Simulation summary

| formula | case | functional | remark | defect formation energy, EF set by the metal electrode, μ from the total energy of the O2 molecule [eV] | electrode scavenging energy for this O, substituting an interior N that is pushed to or towards the interface, negative if favorable [eV] | oxygen scavenging energy of this site, with the O filling an existing N vacancy of the electrode (negative = favorable) [eV] | interface segregation energy of O from this site, nearer interface (negative if favourable) [eV] |
|---|---|---|---|---|---|---|---|
| oxygen vacancy in a TiN(111)/m-HfO2(001)/TiN(111) electrode stack | interface 1, m-HfO2 side, 8.4 Å from the electrode's surface plane, site bonded to 3 Hf, 6.3×10¹³ /cm² | LAK | one site in one model; not checked against measurements | 6.67 | 6.79 | 1.97 | 1.51 |